r2SCAN+rVV10 predicts that P_O (site 7 of 8) in calcium ruthenium oxide Ca2Ru3O8 in P1, triclinic (1 out of 16) (remark: doubtful: it includes the strain energy of another functional's geometry) has an energy of substitution of 3.12 eV.

GGA-PBEsol gives Ga substituting for Ge in Li2PbGeCl6 in R3 (1 in 4) an energy of substitution of 0.35 eV.

r2SCAN+rVV10 predicts that As_S in V2CS2 in R-3m, rhombohedral (1 out of 14) has an energy of substitution of 1.34 eV.

DFT-LDA gives Te substituting for Se (6-fold site) in Sc6ZrSe8 in I4/mmm (1 in 16) an energy of substitution of 1.45 eV.